Simulation summary

| crystal | space group | case | functional | remark | result | lab value |
|---|---|---|---|---|---|---|
| rhombohedral ordered GeTe0.75Se0.25 | R-3m | - | rVV10 | - | formation energy -0.13 eV per atom | - |
| monoclinic ordered TlCl0.6Br0.4 | C2/m | - | PBEsol | - | formation energy -0.92 eV per atom | - |
| monoclinic MoVO5(010) slab | Cm | slab thickness = 9.3 Å | PBEsol | - | near-Fermi-level density of states (DOS, window half-width ≈ 0.2 eV) 0.368 states/eV per atom | - |
| Bi2NiF8 | - | two-dimensional structure | PBEsol | - | highest spin moment of any atom 1.662 μB | - |
| chalcopyrite AgInS2 | I-42d | V substituting for In, 1 in 10 | HSE06 | - | calculated width of the largest electronic gap close to EF 1.703 eV; calculated E_LUMO − E_HOMO 1.703 eV; total spin moment per cell 2 μB; highest spin moment of any atom 1.809 μB | undoped AgInS2 (chalcopyrite, I-42d): band gap = 1.87 eV (direct) |
| tetragonal Ga2Ru2YC | P4/mmm | - | HSE06 | - | near-Fermi-level density of states (DOS, window half-width ≈ 0.4 eV) 0.340 states/eV per atom | - |
| LiCaCoH6 | F-43m | - | vdW-DF-C09 | - | calculated band gap 1.84 eV | - |
| orthorhombic Zn5RhY6(010) slab | Cmmm | slab thickness = 7.4 Å | HISS | doubtful: it includes the strain energy of another functional's geometry | γ_surf 1.25 J/m² | - |